Calculated properties

formula  symmetry  case  theory  result
AgHS  C2/m  neutral Ag vacancy, 24-atom cell  LDA  calculated largest spacing between adjacent energy levels near the Fermi level 0.566 eV; calculated HOMO-LUMO gap 0.000 eV
Ni5PdPt2  R3m  Ag substituting for Ni (Ag(Ni)) (site 1 of 5), 20% Ag doping  r²SCAN  near-Fermi-level density of states (DOS, window half-width ≈ 0.4 eV) 0.811 states/eV per atom; DOS spin polarization near EF -58.12 %; net spin magnetisation per cell 3.693 μB; maximum atom-resolved spin moment 0.939 μB